Computed values

| Formula | System | Method | Remark | Result |
|---|---|---|---|---|
| α-cristobalite SiO2(101) with 4.9 Q3 silanols (single Si-OH) per nm² | reaction O-VCl3* + NH3 → O-VCl2(NH2)* + HCl (co-reactant's ligand exchange; following O-H* + VCl4 → O-VCl3* + HCl; the grafted V is bonded to one O and one OH of the surface), surface supercell of 1.63 nm² | r2SCAN+rVV10 | not checked against measurements | adsorption energy of the reactant before it reacts (negative values mean binding) -1.31 eV; E(separated products) − E(separated reactants) 0.62 eV; energy change from the separated reactants to the separated products, at the energetically preferred site found 0.37 eV; energy of reaction from isolated reactants to adsorbed products, before any product desorbs 0.27 eV; desorption energy E_des (gaseous product) 0.35 eV |
| Si(111) with a monolayer of Br (one on each outermost Si atom) | etch step (*Si)3SiBr + H2O(g) → (*Si)3Si(OH) + HBr(g) (H2O replacing Br), in-plane cell area of 1.15 nm² | rev-vdW-DF2//r2SCAN+rVV10 | not checked against measurements | ΔE_ads prior to reaction (< 0 when bound) -0.15 eV; net energy change from isolated reactants to isolated products 0.13 eV; ΔE_rxn from isolated reactants to adsorbed products (before desorption) -0.18 eV; desorption energy E_des of the volatile product 0.31 eV |